- Sc3GeSe2 in Immm: r²SCAN longest Se bond length in the first coordination shell 2.808 Å
- Au7PdCu in P312: PBEsol electronic DOS in a window of about ±0.4 eV centered on the Fermi energy 0.318 states/eV per atom, Hill-averaged shear modulus GH 29.37 GPa, Hill-averaged Young's modulus 83.46 GPa, maximum phonon frequency at Γ (simulation cell) 178.1 cm^-1, enthalpy of mixing ΔH_mix from the P-31m end members Pd2Au7 and Cu2Au7 -4.912 meV/atom, Poisson's ratio νH in the Hill approximation 0.421
- CaTl2GeS4 in I-42m: HSE06 mean atomic volume 26.2 Å³ per atom
- Al2BPAs2 in P3m1: rSCAN CBM effective mass 0.17 m_0
- Al3CuNiPt in Amm2: MACE-MPA-0 (machine-learned potential) formation energy from the elements -0.51 eV/atom
- Au3Ni in P4/mmm, -1.5% biaxial strain parallel to (001): mBEEF electronic DOS in a window of about ±0.2 eV centered on the Fermi energy 0.624 states/eV per atom, average band velocity magnitude at EF 4.866 10⁵ m/s
- InTi2N in P63/mmc: MACE-MPA-0 (machine-learned potential) lowest zone-center optical phonon frequency (negative if imaginary) 63.85 cm^-1
- Y2SiS in P4/mmm: PBEsol bulk modulus B 84 GPa